Calculations on O-vacancy defect in a-InGaZnO4 cooled at 270 K ps⁻¹ (168-atom sample no. 5) with HSE06 + transition-state theory with r²SCAN prefactors (remark: a learned potential made the glass; not checked against measurements; corrected for the glass's own relaxation; a lower path may be missing) yield a trap-limited defect diffusivity at 100 °C as log10(D in cm²/s), EF at the CBM, trapping in charge state 0 of -20.4, a trap-limited defect diffusivity at 200 °C as log10(D in cm²/s), EF at the CBM, trapping in charge state 0 of -16.4, a trap-limited defect diffusivity at 300 °C as log10(D in cm²/s), EF at the CBM, trapping in charge state 0 of -13.8 and a trap-limited defect diffusivity at 400 °C as log10(D in cm²/s), EF at the CBM, trapping in charge state 0 of -12.0.